1. C4H4N8 in P21/c, at 4 GPa: rVV10 (remark: without LO-TO splitting) highest Γ-point phonon frequency 3242 1/cm
2. TiInF6 in R-3m, rhombohedral: r2SCAN meta-GGA (remark: without LO-TO splitting) highest Γ-point phonon frequency 618 1/cm
3. Sn3SeTe2 in P-3m1, trigonal, on the lattice of Pb3SeTe2: DFT (PBEsol) (remark: without LO-TO splitting) highest Γ-point phonon frequency 128 1/cm
4. Ba2Cu2HfS5 in C2/m: PET-MAD-S 1.6 (machine-learned potential) (remark: without LO-TO splitting) highest Γ-point phonon frequency 326 1/cm